formula, space group, case, theory, remark, result
BiSiTe3, "P-31m, trigonal", silicon vacancy, r2SCAN+rVV10 with HSE06 band edges, further charges may be stable, E(2+/0) - E_VBM 0.17 eV; E_CBM - E(2+/0) 1.01 eV; E(0/2-) - E_VBM 0.22 eV; E_CBM - E(0/2-) 0.96 eV; E(2-/3-) - E_VBM 1.02 eV; E_CBM - E(2-/3-) 0.16 eV
In6WO12, "R-3, rhombohedral", "oxygen vacancy, at (0.02, 0.18, 0.88), Wyckoff 18f", DD-RSH-CAM, further charges may be stable, E(2+/+) - E_VBM 3.96 eV; E_CBM - E(2+/+) 0.73 eV; E(+/0) - E_VBM 4.47 eV; E_CBM - E(+/0) 0.22 eV